First-principles data

compound	system	functional	mean bond distance of the stretching bonds [Å]
α-cristobalite SiO2(101) surface with 4.9 single silanol groups per nm²	band of the O-H stretch of weakly hydrogen-bonded OH bonded to Si (2 modes per cell) at the reacting site before the step O-HfCl3* + N2H4 → O-HfCl2(NHNH2)* + HCl (earlier: HfCl4 binds at O-H and loses Cl as HCl), computational cell 1.6 nm² in area	rev-vdW-DF2	0.974